| Compound | Space group | System | Method | Isotropic shear modulus μ (Hill approximation) [GPa] | E_Hill [GPa] | Elastic tensor component C11 [GPa] | Elastic tensor component C12 [GPa] | Elastic tensor component C13 [GPa] | Elastic tensor component C33 [GPa] |
|---|---|---|---|---|---|---|---|---|---|
| SrBi2TiO6 | R3 | - | MACE-MPA-0 (machine-learned potential) | 22.08 | 60.18 | 142.2 | 109.8 | 31.63 | 87.06 |
| ZnSr2O3 | P-3m1 | on the lattice of Ca2ZnO3 | SevenNet-l3i5 (machine-learned potential) | 34.21 | 96.02 | 184.6 | 160.1 | 141.6 | 237.3 |
| PbMgSe2 | P4/mmm | - | SevenNet-0 (machine-learned potential) | 29.34 | 75.59 | 93.61 | 55.11 | 26.36 | 132.7 |
| NpP2 | P4/nmm | - | PET-OMat-S (machine-learned potential) | 54.97 | 138.8 | 183.5 | 96.79 | 42.77 | 160.8 |